First-principles data

At the MACE-MPA-0 (machine-learned potential) level, Al6C3N2 [R-3m] shows a heat of formation of -0.54 eV per atom.